{"formula": "OH-terminated amorphous SiO2 (4.1 OH nm⁻²)", "case": "reaction [C2H3O2]* + Hf(MeCp)2Me2 → Me* + [C2H3O2]Hf(MeCp)2Me (Hf(MeCp)2Me2 = dimethylbis(methylcyclopentadienyl)hafnium) at a full inhibitor layer of acetic acid (bound by AcOH + OH* → C2H3O2* + H2O; 3.4 per nm²), 1.45 nm² cell", "xc": "ωB97M-V//r2SCAN+rVV10", "remark": "not checked against measurements; one patch of a glass that a learned potential made; the separated products may be too high; the slab has a lower form", "reaction energy (from the separated reactants to the separated products) [eV]": -0.28}
{"formula": "clean W(110)", "case": "reaction [C3H9O3Si]* + Hf(NMe2)4 → NMe2* + [C3H9O3Si]Hf(NMe2)3* (Hf(NMe2)4 = tetrakis(dimethylamido)hafnium) at a full inhibitor layer of trimethoxy(phenyl)silane (bound by SiPh(OMe)3 → SiC9H13O3* + ½ H2; 1.3 per nm²), 1.48 nm² cell", "xc": "optB88-vdW//r2SCAN+rVV10", "remark": "not checked against measurements", "reaction energy (from the separated reactants to the adsorbed products) [eV]": -1.40}
{"formula": "CCHCHC(ads) → CHCHC(ads) + C(ads) on Ir(111)", "xc": "rev-vdW-DF2", "remark": "not checked against measurements", "reaction energy (each species adsorbed separately) [eV]": 0.53}
{"formula": "PH2* → PH* + H* on Ru(0001)", "xc": "r2SCAN+rVV10//rev-vdW-DF2", "remark": "not checked against measurements", "reaction energy (each species adsorbed separately) [eV]": -0.76}